First-principles data

| formula | space group | case | functional | formation energy in BEEF-vdW [eV per atom] | spread of the formation energy over BEEF-vdW's ensemble [eV per atom] | spread of the energy above the mixture of its competing phases [meV per atom] | share of the ensemble in which it lies below the mixture of its competing phases [%] |
|---|---|---|---|---|---|---|---|
| titanium tungsten boride Ti2WB6 | No. 166 | compare: mixture | BEEF-vdW | -0.801 | 0.104 | 32 | 22 |
| NiSi3As | No. 164 | compare: mixture | BEEF-vdW | -0.166 | 0.074 | 23 | 6 |